| formula | functional | remark | result |
|---|---|---|---|
| VZn electrode on a-Al2O3 | DFT (r2SCAN) | a learned potential made the glass; this method failed a lab check: effective work function on HfO₂ | effective work function 3.86 eV |
| In(001) grown on FePt(101) | r2SCAN+rVV10 | - | work of separation 2.31 J/m²; shortest distance across 2.66 Å; contact potential -0.799 eV |